Simulation summary

L12 CuNi3
functional: r2SCAN
largest atom-resolved magnetic moment: 0.62 Bohr magnetons
saturation magnetisation μ_0M_s: 0.47 T
modulus of the electron spin polarization P(E_F): 62 %
lowest energy among non-FM spin configurations, referenced to FM: 52 meV per magnetic atom